Computed values

Compound  Symmetry  System  Method  Remark  Result  measured
Zr5C3N2  R-3m  neutral N vacancy, 40-atom cell  OFR2  -  electronic density of states near the Fermi level (within about 0.4 eV) 0.227 states/eV per atom  -
V₄Cr(10-11)  R-3m  13.8 Å thick film  hybrid DFT (HSE06)  doubtful: it includes the strain energy of another functional's geometry  surface formation energy 3.0 J m-2  -
In₇AsSb₆  Cm  -  DFT (PBEsol)  -  electronic density of states near the Fermi level (within about 0.4 eV) 0.069 states/eV per atom  -
Au3InAl  P21/m  (010) surface, 4.3 Å film  DFT (r2SCAN)  -  calculated band gap 0.0 eV  -
La₂NiSn₄(110)  Amm2  6.4 Å thick film  r2SCAN+rVV10  doubtful: it includes the strain energy of another functional's geometry  surface formation energy 1.0 J m-2  -
Lu₂PbCl₂  R-3m  two-dimensional (2D) nanosheet, 1 ML  r2SCAN+rVV10  -  CBM depth below vacuum 3.3 eV  -
Ruddlesden-Popper Ba₂ZrO₄  -  Ti_{Ba}, 1 out of 10  DFT (PBEsol)  -  average distance from the dopant site to its 9 nearest neighbors 2.714 Å; volume change per atom -2.818 %  -
CsCl-type ScZn(110)  -  7.0 Å thick film  DFT (PBEsol)  -  electronic density of states near the Fermi level (within about 0.2 eV) 1.066 states/eV per atom  -
VSnS2Se2  P-3m1  -  rVV10  -  electronic density of states near the Fermi level (within about 0.4 eV) 0.422 states/eV per atom; spin polarization near EF 71.48 %; maximum local spin moment 1.216 μB  -
ZnSbI  Cmcm  neutral I_{Zn}, supercell size: 30 atoms  HSE06+D3(BJ)  doubtful: the moment doesn't fit the electron count, so bands are partly filled on this k-mesh  calculated largest Eg near the Fermi energy 0.997 eV; calculated E_LUMO − E_HOMO 0.000 eV; total magnetization of the cell 0.750 μB; maximum local spin moment 0.110 μB  -
hafnium oxide (HfO₂)  Pca2₁  H_{O} (4-fold site), 1 out of 16  DFT (r2SCAN)  -  total magnetization of the cell 1 μB; maximum local spin moment 0.090 μB  -
2H-YCuO₂  P6₃/mmc  Br_{O}, 1 out of 16  DFT (PBEsol)  -  calculated largest Eg near the Fermi energy 1.378 eV; calculated E_LUMO − E_HOMO 0.073 eV  undoped YCuO2 (phase not stated): optical gap = 3.5 eV
SrCa₂Zn₂  C2/m  Ba_{Sr}, 1 out of 5  DFT (PBEsol)  -  electronic density of states near the Fermi level (within about 0.4 eV) 0.871 states/eV per atom  -
Fe2Ga3  P-3m1  (0001) surface, 9.8 Å film  DFT (r2SCAN)  -  nearest-neighbor distance averaged over all atoms 2.430 Å; film thickness (nucleus to nucleus) 8.917 Å; min. internuclear distance 2.387 Å  -
Zr₃InN  Cmcm  neutral V_{In}, supercell size: 30 atoms  DFT (r2SCAN)  -  mean outward displacement of first-shell atoms from the defect site -0.041 Å; largest displacement magnitude among host-lattice atoms 0.073 Å  -
LaCuO₃  Ama2  -  DFT (PBEsol)  -  formation energy from the elements -2.1 eV atom⁻¹  -
SrNiSi  P2₁3  -  DFT (PBEsol)  -  incompressibility 76 GPa  -
bismuth niobate (BiNbO₄)  C2/c  W_{Nb}, 1 out of 4  DFT (PBEsol)  doubtful: the moment doesn't fit the electron count, so bands are partly filled on this k-mesh  total magnetization of the cell 0.555 μB; maximum local spin moment 0.246 μB  -
Al₄Ga₂PN₅  C2  -  DFT (r2SCAN)  doubtful: the cell and its end members may not have kept one structure  mixing energy relative to Al₂GaP₃ and Al₂GaN₃ in the Immm structure 244.0 meV atom⁻¹  -
BaScAs(101)  P4/nmm  11.9 Å thick film  hybrid DFT (HSE06)  doubtful: it includes the strain energy of another functional's geometry  surface formation energy 0.8 J m-2  -
Rh2Cu  P-3m1  neutral Rh vacancy, 27-atom cell, Rh-rich  r2SCAN+D3(BJ)  -  E_form 2.0 eV  -
IrCo₅Ni₄  P3m1  -  DFT-LDA  -  electronic density of states near the Fermi level (within about 0.4 eV) 1.185 states/eV per atom; spin polarization near EF -48.86 %; maximum local spin moment 1.744 μB  -
CsAlH₂(100)  Cmcm  8.9 Å thick film  PET-OMat-S+D3(BJ) (machine-learned potential)  -  surface formation energy 0.4 J m-2  -
H2InAsO5  P-1  Cd substituting for In, 1 in 4  PET-OMat-S (machine-learned potential)  -  substitution energy 2.6 eV  -